Sr6Ag5Zn (Cmmm); r²SCAN; unscreened intraband plasma energy: 4.72 eV; lowest of the three principal unscreened plasma energies: 4.62 eV; lowest-energy plasmon: 4.29 eV; photon-energy span of the clear window above the plasmon: 0.00 eV; −Re(ε)/Im(ε) at a wavelength of 633 nm: 0.18; solar absorptivity of the opaque material: 38 %
LaNi9Ge2 (I41/amd); r²SCAN; unscreened plasma frequency: 2.56 eV; root mean square (RMS) electron velocity on the Fermi surface: 2.40 ×10⁵ m/s; resistivity–mean free path product (ρλ): 20.1 ×10⁻¹⁶ Ω m²; ω_p,min: 2.05 eV; largest principal value of ω_p: 3.36 eV; ρ_0λ along the best axis: 12.9 ×10⁻¹⁶ Ω m²
Zr3Ti2Rh3 (Immm); r²SCAN; nearest-neighbour Ti–Rh distance: 2.76 Å; nearest-neighbour Zr–Rh distance: 2.80 Å
CaPtAl4 (Cmcm); r²SCAN; average net Bader charge per Ca atom: 1.32 e; average net Bader charge per Pt atom: -4.23 e; average net Bader charge per Al atom: 0.73 e
CaPtCuGe2 (I-4m2); r²SCAN; width of the hyperbolic region: 0.00 eV; ⟨ε_2^inter⟩ (800–2500 nm): 22
Cs4AgAuP2 (C2/m); r2SCAN+rVV10; electron effective mass along a direction 15° from [101]: 0.32 m₀; conduction-band effective mass at 24° from the c axis: 0.36 m₀; effective electron mass in the b direction: 0.52 m₀
VNiRuIr (Pmmm); r²SCAN; 3d-projected electron count per V site in the occupied bands: 3.8; mean energy of the filled vanadium 3d states measured from the Fermi level: -2.71 eV; 3d-projected electron count per Ni site in the occupied bands: 8.7; mean energy of the filled nickel 3d states measured from the Fermi level: -2.41 eV; 4d-projected electron count per Ru site in the occupied bands: 7.3; mean energy of the filled ruthenium 4d states measured from the Fermi level: -3.14 eV
ordered Hf0.2Zr0.8C (I4/mmm); r²SCAN; real part of the dielectric function at 633 nm: 3.6; imaginary permittivity ε″ at 633 nm: 15
RbOsNbO6 (Cm); r²SCAN; m*_DOS (electrons): 8.5 m₀; effective DOS N_c (T = 300 K): 6.2e+20 cm^-3; CB1–CB2 separation within the CBM spin channel: 0.30 eV; energy separation to the opposite-spin conduction band minimum: 0.07 eV; effective mass of holes: 1.8 m₀; hole DOS mass m_dh: 2.2 m₀
Ba2Ge5N8 (Pmn21); r²SCAN; formation enthalpy: -0.50 eV atom⁻¹
CsRb(NH2)2 (Pm); r2SCAN+rVV10; volume per atom: 15.9 Å^3/atom
EuZn2As2 (P-3m1); r²SCAN; d(log moment)/d(log volume): 0.00; incompressibility K: 63.0 GPa
BiIn2Se4 (I4/m); r2SCAN+rVV10; bulk modulus B_0: 22 GPa
HoIrSi3 (I4mm); r²SCAN; average net Bader charge per Ho atom: 1.70 e; average net Bader charge per Ir atom: -2.76 e; average net Bader charge per Si atom: 0.35 e
CdC10N2H8I2 (Cmmm); r2SCAN+rVV10; mean Bader basin volume V_Bader of N: 14.5 Å3; mean Bader basin volume V_Bader of H: 6.1 Å3; mean Bader basin volume V_Bader of Cd: 17.1 Å3; mean Bader basin volume V_Bader of C: 11.7 Å3; mean Bader basin volume V_Bader of I: 47.7 Å3
MgZrO3 (Pnma); r²SCAN; elastic tensor component C11: 340 GPa; elastic tensor component C12: 104 GPa; elastic tensor component C13: 113 GPa; elastic tensor component C22: 304 GPa; elastic tensor component C23: 102 GPa; elastic tensor component C33: 293 GPa